formula; symmetry; system; functional; remark; result
Nb1 O4 V1; P2₁; uniaxial strain ∥ [100]: +2%; SevenNet-0 (machine-learned potential); -; "energy relative to the unstrained cell 0.496 meV/atom; uniaxial stress, positive in tension 1.125 GPa"
Ge1 O6 Si2; C2; (001) biaxial strain, ε∥ = +1%, ε⊥ = 0; CHGNet 0.3.0+D3(BJ) (machine-learned potential); -; "energy relative to the unstrained cell 0.638 meV/atom; mean in-plane stress, positive in tension 0.763 GPa"
SiO2; C2221; +1% biaxial strain in the (001) plane; DFT (PBE); -; "energy relative to the unstrained cell 0.646 meV/atom; mean in-plane stress, positive in tension 0.627 GPa"
La2 O6 W1; P2₁2₁2₁; +2% axial strain along [010] at fixed cross-section; SevenNet-0 (machine-learned potential); -; "energy relative to the unstrained cell 2.944 meV/atom; uniaxial stress, positive in tension 3.061 GPa"
24R-silicon carbide; -; biaxial ε∥ = +1.2%, (0001) plane; DFT-LDA; doubtful; energy relative to the unstrained cell 5.414 meV/atom
As3 Ga3 In2 P2; Cm; (010) biaxial strain, ε∥ = +1.5%, ε⊥ = 0; MACE-MPA-0 (machine-learned potential); -; "energy relative to the unstrained cell 5.101 meV/atom; mean in-plane stress, positive in tension 2.121 GPa"
Ag2 As3 Cs1 In2; P-4m2; biaxial ε∥ = +1.5%, (001) plane; SevenNet-0 (machine-learned potential); -; "energy relative to the unstrained cell 1.306 meV/atom; mean in-plane stress, positive in tension 0.496 GPa"
Nb1 O8 Ru3; Cmmm; -4.5% axial strain along [100] at fixed cross-section; MACE-MPA-0 (machine-learned potential); -; "energy relative to the unstrained cell 31.50 meV/atom; uniaxial stress, positive in tension -21.34 GPa"
Pb5 Se2 Te3; C2/m; biaxial ε∥ = +0.5%, (001) plane; GFN1-xTB (tight binding); -; "energy relative to the unstrained cell 0.842 meV/atom; mean in-plane stress, positive in tension 0.941 GPa"
ZrO₂ (zirconium dioxide); Pca2₁; uniaxial strain ∥ [001]: -0.8%; MACE-MPA-0 (machine-learned potential); -; "energy relative to the unstrained cell 0.760 meV/atom; uniaxial stress, positive in tension -2.574 GPa"
Cd2 Mn1 S3; Imm2; uniaxial strain ∥ [010]: +0.75%; CHGNet 0.3.0+D3(BJ) (machine-learned potential); -; "energy relative to the unstrained cell 0.051 meV/atom; uniaxial stress, positive in tension 0.175 GPa"
Pb2SnNb3O9; P-3m1; +2% uniaxial strain along [11-20]; PET-OMAD-S (machine-learned potential); -; "energy relative to the unstrained cell 1.681 meV/atom; uniaxial stress, positive in tension 2.088 GPa"
Cu2InAlO4; P-3m1; +1.6% biaxial strain in the (0001) plane, other dimensions held; SevenNet-0+D3(BJ) (machine-learned potential); -; "energy relative to the unstrained cell 4.685 meV/atom; mean in-plane stress, positive in tension 3.853 GPa"
BN (boron nitride); Fmm2; biaxial ε∥ = +2.4%, (010) plane; DFT-LDA; -; "energy relative to the unstrained cell 34.02 meV/atom; mean in-plane stress, positive in tension 25.14 GPa"
As2 La1 Li1 V1; Pmmm; biaxial ε∥ = +1.2%, (100) plane; PET-OMat-S (machine-learned potential); -; "energy relative to the unstrained cell 2.001 meV/atom; mean in-plane stress, positive in tension 1.325 GPa"
LiGaMo2O8; P-1; -3.6% biaxial strain in the (010) plane; PET-MAD-S 1.6 (machine-learned potential); -; "energy relative to the unstrained cell 10.71 meV/atom; mean in-plane stress, positive in tension -3.734 GPa"
Na2 O12 Sr1 V4; P4/nbm; uniaxial strain ∥ [110]: +3%; DFT (PBEsol); -; "energy relative to the unstrained cell 2.267 meV/atom; uniaxial stress, positive in tension 1.747 GPa"
Fe1 Ni1 Pt2; P4/mmm; uniaxial strain ∥ [001]: -2.4%; MACE-MPA-0 (machine-learned potential); -; "energy relative to the unstrained cell 2.662 meV/atom; uniaxial stress, positive in tension -2.460 GPa"
I10 Ni1 Y6; P-1; uniaxial strain ∥ [001]: +0.75%; DFT (PBEsol); -; "energy relative to the unstrained cell 0.256 meV/atom; uniaxial stress, positive in tension 0.322 GPa"
α-silicon nitride; -; biaxial ε∥ = +1.6%, (10-10) plane; DFT (PBE); -; "energy relative to the unstrained cell 7.456 meV/atom; mean in-plane stress, positive in tension 6.985 GPa"
BaSrTi2O6; Fm-3m; +2.4% biaxial strain in the (001) plane; DFT (r2SCAN); -; "energy relative to the unstrained cell 14.64 meV/atom; mean in-plane stress, positive in tension 7.821 GPa"
Al1 Bi1 O3; R3m; biaxial ε∥ = -2%, (0001) plane; PET-MAD-S 1.6 (machine-learned potential); -; "energy relative to the unstrained cell 11.20 meV/atom; mean in-plane stress, positive in tension -8.425 GPa"
Cd1 Hg2 Te4 Zn1; Pmm2; uniaxial strain ∥ [001]: +1.2%; DFT (PBE); -; "energy relative to the unstrained cell 0.373 meV/atom; uniaxial stress, positive in tension 0.310 GPa"
S1 Se1 Sn1; P2/m; uniaxial strain ∥ [001]: +1%; PBE+D3; -; "energy relative to the unstrained cell 0.747 meV/atom; uniaxial stress, positive in tension 0.968 GPa"
Al1 Ga1 N2; P3m1; uniaxial strain ∥ [0001]: +1%; DFT (PBEsol); -; "energy relative to the unstrained cell 1.134 meV/atom; uniaxial stress, positive in tension 3.442 GPa"
C1 Hf1 N1 Zr1; P3m1; uniaxial strain ∥ [1-100]: -2.4%; PET-OMat-S (machine-learned potential); -; "energy relative to the unstrained cell 8.630 meV/atom; uniaxial stress, positive in tension -9.511 GPa"
Si5Ge3; P-43m; -2% biaxial strain in the (110) plane; Tersoff (force field); -; "energy relative to the unstrained cell 10.64 meV/atom; mean in-plane stress, positive in tension -4.152 GPa"
Al3 Fe1; Pm-3m; (110) biaxial strain, ε∥ = -3.6%, ε⊥ = 0; PET-OMAD-S (machine-learned potential); -; "energy relative to the unstrained cell 36.25 meV/atom; mean in-plane stress, positive in tension -13.45 GPa"
Al3 Ga1 O6; Cm; biaxial ε∥ = +2%, (100) plane; PET-MAD-S 1.6 (machine-learned potential); -; "energy relative to the unstrained cell 6.810 meV/atom; mean in-plane stress, positive in tension 5.659 GPa"
zinc-blende gallium antimonide; F-43m; uniaxial strain ∥ [110]: +3%; DFT-LDA; -; "energy relative to the unstrained cell 5.775 meV/atom; uniaxial stress, positive in tension 2.272 GPa"
stannite-type Cu₂HgGeS₄; -; (001) biaxial strain, ε∥ = +2.25%, ε⊥ = 0; DFT (r2SCAN); -; "energy relative to the unstrained cell 10.03 meV/atom; mean in-plane stress, positive in tension 3.407 GPa"
Al1 B1 Ga2 N4; Pm; biaxial ε∥ = -2%, (001) plane; SevenNet-0 (machine-learned potential); -; "energy relative to the unstrained cell 10.65 meV/atom; mean in-plane stress, positive in tension -8.852 GPa"